Calculated properties

tantalum vacancy in amorphous TaC, site average / DFT (r2SCAN) (remark: not checked against measurements; a learned potential made the glass; sites were chosen for an easy hop of the host's atom) / Ta–vacancy exchange barrier for a neighbouring Ta atom 1.42 eV
oxygen interstitial defect in amorphous In-Ga-Zn oxide of metal composition In:Ga:Zn = 1:3:2, charge -2, as an oxide ion, with O bonded to Zn at 1.88 Å, Ga at 1.93 Å, In at 2.12 Å / DFT (r2SCAN) (remark: a learned potential made the glass) / highest local vibrational mode frequency of the defect (harmonic, frozen host) 612 cm^-1 / Bader charge on that O atom -1.29 e
bare TiN(100), reaction NMe3 → C3H8N* + H* (by C-H scission, on the surface's metal atoms; NMe3 = trimethylamine), 1.16 nm² cell / r2SCAN+rVV10 / transition-state Bader charge of the reacting Ti atom 1.83 e / transition-state Bader charge of the reacting C atom 0.07 e / transition-state Bader charge of the reacting H atom -0.23 e
aqueous Zr-O scission with HCl as the etching species (ZrF₃-OZr(OH)₃ cluster for ZrO₂), explicit solvation by 3 extra waters, 1 molar etchant in preassociated form, bond from metal to entering group formed first / PBE0-D3(BJ)/SMD//B3LYP-D4 (remark: this method missed its lab check; includes the metal's uptake of water; the metal may hold too few waters; forms with a further bridge, which can be much lower, were left out) / reactant-complex free energy at 25 °C, referenced to the free reactants -78.2 kJ/mol / ΔG‡(TS1) vs. separated reactants (Zr–Cl formation, 25 °C) -56.0 kJ/mol / ΔG(INT) relative to isolated reactants (bond unbroken, new metal-bound group other than H₂O, T = 25 °C) -101.8 kJ/mol / Gibbs energy at 25 °C of the second transition state, where the zirconium–oxygen bond breaks, referenced to infinitely separated reactants -50.5 kJ/mol / Gibbs free energy change from the separated reactants to the product complex at 25 °C -69.4 kJ/mol
hydroxylated rutile SnO₂(110) with 4.7 terminal OH and 4.7 bridging OH per nm², reaction O-Sn(NMe2)3* + H2O → O-Sn(NMe2)2(OH)* + HNMe2 (co-reactant's ligand exchange; following O-H* + Sn(NMe2)4 → O-Sn(NMe2)3* + HNMe2; the grafted Sn is bonded to one O and one OH of the surface), 1.29 nm² simulation cell / r2SCAN+rVV10 (remark: sensitive to the slab's thickness) / zero-point energy correction to the activation energy from the adsorbed state -0.12 eV / ZPE correction to the apparent activation barrier, measured from the separated reactants 0.03 eV / ΔE_ZPE of adsorption, prior to reaction 0.14 eV
pair of neutral In and Re atoms in vacuum, pair energy minus the sum of the isolated-atom energies, lowest state found / scalar-relativistic r2SCAN (remark: not checked against measurements; lacks spin-orbit coupling, which matters here) / pair interaction energy at an interatomic distance of 1.8 Å 8.616 eV / pair interaction energy at an interatomic distance of 2 Å 2.439 eV / pair interaction energy at an interatomic distance of 2.2 Å -0.099 eV / pair interaction energy at an interatomic distance of 2.4 Å -0.998 eV
gas-phase reaction PH2(OH) → PH2 + OH / ωB97M(2)//PBE0-D3(BJ) (remark: not checked against measurements) / bond dissociation enthalpy at 298 K 375.7 kJ/mol
intermediate of the gas-phase oxidative addition Ru(cymene) + H2 → RuH2(cymene), triplet, with both the old and the new bonds; cymene: p-cymene / ωB97M-V//ωB97X-D3(BJ) (ωB97X-V for some structures) (remark: not checked against measurements) / enthalpy relative to the separated reactants at 298 K -80.3 kJ/mol
the gas-phase ion-pair formation e⁻ + MoOBr → MoO⁺ + Br⁻ + e⁻ / B2GP-PLYP-D3(BJ)//ωB97X-D3(BJ) (remark: not checked against measurements; a ground state's spin is unsure) / Eth (thermochemical, 0 K) 8.36 eV
gas-phase reaction In(NEt2)3 + NH3 → In(NH2)(NEt2)2 + HNEt2 / CCSD(T)//PBE0-D3(BJ) (remark: not checked against measurements) / reaction enthalpy at 298 K 1.4 kJ/mol
the gas-phase dissociation AlMeI⁺ → AlMe⁺ + I / ωB97M-V//ωB97X-D3(BJ) (remark: not checked against measurements) / energy change on dissociation at 0 K 3.10 eV
zinc-blende GaP [F-43m], Cl on P's site, in its lowest form at each charge / DFT (r2SCAN) (remark: not checked against measurements) / defect relaxation volume for q = 0 5.2 Å³ / (dE_f/dε_∥)_min over orientations, (001) biaxial strain, tension positive, q = 0 -105 meV/% / biaxial strain coefficient of the defect formation energy ((001) plane, tensile positive), highest value over all orientations, charge state 0 113 meV/% / minimum ∂E_form/∂ε over orientations, uniaxial tension along [110] with lateral relaxation, charge state 0 -52 meV/% / dE_f/dε for uniaxial stress ∥ [110] (ε > 0 in tension, q = 0, max. over orientations) 123 meV/%
polar orthorhombic (Pca21) HfO2 with Al on 6.25% of the cation sites and compensating vacancies on 1.56% of the O sites, (001) film at -2% biaxial strain, one quasi-random Hf30Al2O63 cell, single domain, axis 1 the long one and 3 along the polarization as counted from fluorite / r2SCAN+rVV10 / clamped-ion piezoelectric coefficient e33 0.60 C/m2 / e33, ionic part -1.10 C/m2 / clamped-ion component C33 of the elastic tensor 483 GPa
thermal ALD recipe for NiAl on NiAl(110) (Al/Ni termination, pulse 1: Ni(iPr-dad)2, pulse 2: AlI₃, pulse 3: H₂), doses: 10 Pa for 2 s then 100 Pa for 10 s then 100 Pa for 10 s, with 5 s purges, iPr-dad: 1,4-diisopropyl-1,4-diazabutadiene / a mean-field microkinetic model on rev-vdW-DF2 (worse than guessing on published processes) (remark: this model missed its lab check; the model has no sink for the precursor's carbon, so any that stays limits growth; no growth of NiAl, with solid C favoured; that may be false, as this functional puts deposition too far uphill; not yet steady) / net growth per cycle (GPC) of Al at 100 °C 0.00 atoms/nm² / net growth per cycle (GPC) of Ni at 100 °C 0.11 atoms/nm²
cleavage of the Ge-H bond in Ge(GeH₃)₂F-H (Ge cluster model) by aqueous OH⁻, 3 extra explicit H2O, [etchant] = 1 M, associative pathway / ωB97M-V/SMD//B3LYP-D4 (remark: this method missed its lab check; no saddle was found, so a constrained structure stands in for it) / Gibbs energy at 25 °C of the second transition state, where the germanium–hydrogen bond breaks, referenced to infinitely separated reactants 93.5 kJ/mol
wurtzite AlN [P63mc], Sb on N's site, charge 0 / DFT (r2SCAN) (remark: such values missed their lab check) / initial-state N 1s core-level binding energy shift relative to the pristine crystal, averaged over 3 atoms at 3.2 Å from the defect center (lower value of 2 inequivalent site types at that distance) -0.25 eV / initial-state N 1s core-level binding energy shift relative to the pristine crystal, averaged over 6 atoms at 3.2 Å from the defect center (higher value of 2 inequivalent site types at that distance) -0.09 eV / initial-state N 1s core-level shift ΔEB with respect to the perfect crystal for the atom at 3.3 Å from the defect centre -0.03 eV / initial-state N 1s core-level shift ΔEB with respect to the perfect crystal for the atom at 4.8 Å from the defect centre 0.57 eV
4H-SiC(0001) with 1 ML of OH (one atop each surface Si), (dimethylamino)trimethylsilane adsorbed, 0.98 nm² periodic slab model / r2SCAN+rVV10 (remark: on the hexagonally stacked one of this polytype's two terraces) / change in surface dipole moment per simulation cell upon adsorption (positive when its positive end faces outward) 0.20 e Å / adsorption-energy ZPE correction 0.03 eV / adsorption entropy ΔS_ads at 250 °C and 1 bar, harmonic approximation -187 J/(mol K)
SiH(CH₃)₃ adsorbed on the Ru (0001) facet / r2SCAN+rVV10//rev-vdW-DF2 (remark: the same calculation in rev-vdW-DF2 missed its lab check on binding energies) / ΔG_ads (harmonic approximation, 200 °C, 10 Pa) 0.53 eV / ΔG_ads (harmonic approximation, 300 °C, 10 Pa) 0.75 eV / ΔG_ads (harmonic approximation, 400 °C, 10 Pa) 0.97 eV
gaseous BCl2(OPh) / PBE0-D3(BJ) / d(B-Cl), centre to ligand 1.749 angstrom / d(B-O), centre to ligand 1.341 angstrom / intrinsic atomic orbital charge on the central B 0.35 e / Bader charge of the central B atom 2.19 e
pre-reactive complex for the oxidative addition reaction W(CO)₅ + Si₂H₆ → W(SiH₃)₂(CO)₅ in the gas phase, spin multiplicity 1 / r2SCAN-D4//ωB97X-D3(BJ) (remark: not checked against measurements) / enthalpy relative to the separated reactants at 298 K -91.4 kJ/mol
amorphous HfO₂ with 6.7 OH/nm², reaction CF3COOH → O2CCF3* + H*, 1.19 nm² periodic slab model / ωB97M-V//r2SCAN+rVV10 (remark: not checked against measurements; one patch of a glass that a learned potential made; other bonds change too) / adsorbed-product state energy with respect to the isolated reactants -1.76 eV
the aqueous cleavage of the Si-O bond of Si(OSiH3)2Cl-OSiH3 (a cluster model of SiO2) by HF with H3O⁺, 3 further explicit waters, etchant at 1 mol/L, its parts already together, associative path / r2SCAN-D4/SMD//B3LYP-D4 (remark: this method missed its lab check) / ΔG‡ at 25 °C (maximum rise in G from the reactants or any prior minimum) 72.5 kJ/mol / log10(k_Eyring/s⁻¹) per bond at 25 °C with 1 mol/L pre-associated etchant 0.1
Cl at the Σ11 (113)[1-10] symmetric tilt grain boundary in fcc Cu, substituting for Cu, 3.14 solute atoms per nm² / DFT (r2SCAN) / smallest distance between an chlorine atom and any copper atom 2.36 angstrom / Bader charge of the Cl solute -0.61 e / additional expansion perpendicular to the boundary plane vs. the clean boundary 0.14 angstrom
amorphous Ga-Zn oxide (Ga:Zn = 1:2), O atom (bonded to 1 Ga and 2 Zn at 1.81 to 1.88 Å), defect-free, quenched sample 1 / r2SCAN with semicore states (remark: such values missed their lab check; a learned potential made the glass) / ¹⁷O C_Q 4.43 MHz